| crystal | symmetry | case | method | remark | result |
|---|---|---|---|---|---|
| amorphous oxide of Ga and Zn in the atomic ratio 2:1 | - | Ga atom (bonded to 5 O; 3.57 Å from the defect) at an O vacancy (charge 0; the missing O was bonded to 3 Ga; nearest metals Ga at 1.6 Å, Ga at 1.7 Å, Ga at 2.4 Å, Ga at 2.8 Å and Zn at 3.1 Å) | HSE06 on r²SCAN geometries | such values missed their lab check; a learned potential made the glass; includes a lasting rearrangement of the glass | ⁷¹Ga QCC (C_Q) 14.0 MHz |
| HfF4(100) facet | - | reaction Hf(hfac)3* + F* → Hf vacancy + HfF(hfac)3(g) at a top Hf atom (originally bonded to 6 F), periodic surface cell, 1.52 nm² in area | rev-vdW-DF2//r²SCAN+rVV10 | not checked against measurements; a state may be metastable; crowded by its periodic images | energy required for desorption of the etch product 1.89 eV |
| orthorhombic Sn5Rh3Y2 | Cmc21 | geometry optimized at the r²SCAN level, axis convention a < c < b | r²SCAN | - | resistivity–mean free path product for transport along a, constant-λ approximation 10.8 ×10⁻¹⁶ Ω m²; ρλ along the b axis at constant λ 91.3 ×10⁻¹⁶ Ω m²; c-axis ρ₀λ figure of merit in the constant-mean-free-path approximation 36.5 ×10⁻¹⁶ Ω m²; ρ_0λ from the directionally averaged conductivity in the constant-mean-free-path approximation 22.9 ×10⁻¹⁶ Ω m² |
| t-phase Hf0.5Zr0.5O2 (space group P42/nmc) with 25 cation% Ge | - | fully relaxed, single Hf12Zr12Ge8O64 SQS | r²SCAN+rVV10 | the tetragonal cell is distorted, and is tetragonal only on average | effective coordination of O atoms 2.6; average bond distance of O to its bonded neighbors 2.016 Å |
| gas-phase oxidative addition RhCp + CH4 → RhH(CH3)Cp | - | - | PW6B95-D3(BJ)//ωB97X-D3(BJ) | the same calculation in ωB97M-V missed its lab check on activation energies | singlet TS enthalpy at 298 K with respect to the isolated reactants (step 2 of 2) 14.2 kJ/mol |
| (110) face of silicon in which every outermost atom carries one hydrogen atom | - | reaction SiH4 → SiH3* + H* (opening one of the surface's Si-Si bonds), 1.25 nm² of surface per supercell | ωB97M-V//r²SCAN+rVV10 | r2SCAN+rVV10 missed its lab check on barriers | E_a from the adsorbed state 2.96 eV; transition-state energy relative to the separated reactants 2.77 eV |
| Fe + Ta system (two neutral atoms in free space) | - | lowest electronic state identified | scalar-relativistic r²SCAN | - | ε_HOMO(R = 0.3 Å) -5.12 eV; ε_HOMO(R = 0.35 Å) -6.76 eV; ε_HOMO(R = 0.4 Å) -5.51 eV; ε_HOMO(R = 0.45 Å) -4.24 eV; ε_HOMO(R = 0.5 Å) -4.28 eV; ε_HOMO(R = 0.6 Å) -3.50 eV |
| reaction MoCl4(g) + 4/3 SiH3CH3(g) → Mo(s) + 4/3 SiCl3CH3(g) + 2 H2(g) | - | - | ωB97M(2) with measured sublimation enthalpies | the same calculation in ωB97M-V missed its lab check | ΔH_rxn(298 K) -3.85 eV |
| Ir(111) with its terrace covered by 3.9 Cl per nm² | - | etch step *IrCl3 + *Cl → IrCl4(g) (the Ir is an adatom, and takes Cl from the terrace), periodic surface cell, 1.02 nm² in area | r²SCAN+rVV10 | - | r(Ir-Cl) at the TS, bond formed 2.74 Å; interatomic Ir-Cl distance in the activated complex (bond cleaved by the reaction) 4.34 Å; lower limit of the imaginary vibrational frequency at the transition state 106 1/cm |
| monoclinic HfO2 | P21/c | interstitial Ni, charge +2, atom: Hf with 7 O at 2.04 to 2.20 Å, 3.0 Å from the defect | r²SCAN | - | QTAIM atomic charge of Hf in the ground state 2.67 e; Hf Bader charge variation ΔQ with respect to the perfect lattice 0.01 e |
| native oxide of tungsten, modeled as amorphous WO3 with 4.1 OH per nm² | - | bis(ethylcyclopentadienyl)ruthenium adsorbed on a full inhibitor layer of (dimethylamino)trimethylsilane (bound by SiMe3(NMe2) + H* → SiC3H9* + C2H7N; 2.7 per nm²), in-plane cell area 1.46 nm², pressure of the gas 10 Pa | transition-state theory on optB88-vdW//r²SCAN+rVV10 | not checked against measurements; one patch of a glass that a learned potential made; with estimated vibrations | lg θ_eq for molecular adsorption at 250 °C, with no reactions considered -6.7 |
| amorphous-phase AlF3 | - | reaction AlI2* + F* + SiI4(g) → AlI3* + SiFI3(g) at a top Al atom (originally bonded to 5 F), periodic surface cell, 1.39 nm² in area | RPBE//r²SCAN+rVV10 | not checked against measurements; a state may be metastable; one site of one small amorphous model | reaction energy of the ligand's uptake 0.64 eV |
| gas-phase reaction Cu(dmap)2 + H2O → Cu(OH)(dmap) + Hdmap | - | dmap: 1-dimethylamino-2-propoxo | r²SCAN-D4//PBE0-D3(BJ) | not checked against measurements | ΔH_rxn at 298 K 92.0 kJ/mol |
| the CsCl-type RhAl(110) / 8 O atoms per nm² / CsCl-type RhAl(110) junction | - | listed from the bottom up, close-packed rows parallel | r²SCAN + Landauer transport | this method missed its lab check on sharp joins of pure metals; an idealized interface; a lower structure may exist | specific resistance 4.56 fΩ m²; R̄ 65.4 %; areal Landauer conductance 0.1433 ×10¹⁵ S/m² |
| Ruddlesden-Popper Ba3Hf2O7 | - | (001) film at +2% biaxial strain, space group I4/mmm | r²SCAN+rVV10 | not checked against measurements; functionals give different space groups | O character of the VBM 0.99; Hf contribution to the conduction band minimum 0.88; Ba contribution to the conduction band minimum 0.08 |
| BMe3 adsorbed on fluorinated α-Al2O3(0001), with 15.3 bridging F per nm² | - | 0.73 intact molecules per nm² | HSE06-D3//r²SCAN+rVV10 | not checked against measurements | adsorption energy (negative if bound) -0.37 eV |
| aqueous conversion of [Zn(N2H4)(H2O)5]²⁺ (octahedral, singlet, ligand bound by 1 amine N) to [Zn(N2H4)(H2O)4]²⁺ (trigonal bipyramidal, singlet, ligand bound by 1 amine N) | - | balanced by liquid water; ligand, in any protonation state: hydrazine | ωB97M-V/SMD//B3LYP-D4 with no outer waters | not checked against measurements | standard free energy change ΔG° at 25 °C 8.1 kJ/mol |
| the gas-phase reaction Cu(acac)(SMe2) → Cu(acac) + Me2S | - | acac: acetylacetonato | a collision-limit estimate on ωB97M-V//PBE0-D3(BJ) | not checked against measurements | log10 of an upper bound on the high-pressure rate constant in s⁻¹ at 200 °C 4.6; log10 of an upper bound on the high-pressure rate constant in s⁻¹ at 300 °C 6.9; log10 of an upper bound on the high-pressure rate constant in s⁻¹ at 400 °C 8.5 |
| Sc + Zr system (two neutral atoms in free space) | - | lowest-energy state found, classical scattering from the repulsive branch, as a function of c.m. collision energy | scalar-relativistic ωB97M-V | not checked against measurements | transport cross section at 100 eV 4.03 Å²; transport cross section at 300 eV 2.48 Å²; transport cross section at 1000 eV 1.30 Å²; transport cross section at 3000 eV 0.634 Å² |
| amorphous In-Ga-Zn oxide (In:Ga:Zn = 1:4:1) | - | 14 non-hydroxyl O atoms (those within 4 Å of the defect) at interstitial H (charge +1; as a hydroxyl; nearest metals Ga at 2.5 Å, Ga at 2.5 Å, Ga at 2.7 Å, Ga at 2.7 Å and Ga at 2.8 Å) | r²SCAN | not checked against measurements; a learned potential made the glass; without the cell's charged background, about 0.2 eV higher per unit of positive charge | mean initial-state O 1s core-level shift (CLS) in binding energy vs. the same atoms without the defect 0.20 eV |
| an isolated pair of neutral Li and Tl atoms | - | lowest electronic state found, head-on collision, by centre-of-mass energy | scalar-relativistic ωB97M-V | not checked against measurements; lacks spin-orbit coupling, which matters here | distance of closest approach r_0 at E = 1 eV 1.929 Å; distance of closest approach r_0 at E = 3 eV 1.674 Å; distance of closest approach r_0 at E = 10 eV 1.358 Å; distance of closest approach r_0 at E = 30 eV 1.072 Å; distance of closest approach r_0 at E = 100 eV 0.790 Å |
| CoSi2(111) without adsorbates, its outer trilayer consisting of one Co plane between two Si planes | - | Cl atom (bonded to Si of the surface) of reacted TaCl5 (split into Cl3Ta (on Co and Si), Cl (on Si) and Cl (on Co and Si)), adsorbed at a surface density of 0.91 × 10¹⁴ per cm² | r²SCAN on r²SCAN+rVV10 geometries | other products may be lower | atoms-in-molecules (AIM) charge on Cl in the ground state -0.74 e; Bader charge of Cl with the core hole (hole charge included) -0.06 e; gain in QTAIM electron population of the adsorbate due to the core hole (exaggerates the charge transfer) 0.50 |
| gas-phase dissociation Se(NMe2)⁺ → Se + NMe2⁺ | - | - | ωB97M-V//ωB97X-D3(BJ) | not checked against measurements; a ground state's spin is unsure; the ion is taken intact, though it has a lower isomer | ΔE_diss(0 K) 3.52 eV |
| Ti in place of one Si atom 4.4 Å below the Si-terminated C54-TiSi2(111) surface | - | axes a < b < c | BEEF-vdW on rescaled rev-vdW-DF2 geometries | the same calculation in rev-vdW-DF2 missed its lab check on pure metals; the clean surface is partly reconstructed | substitution energy of Ti for Si relative to bulk Ti and bulk Si 0.80 eV |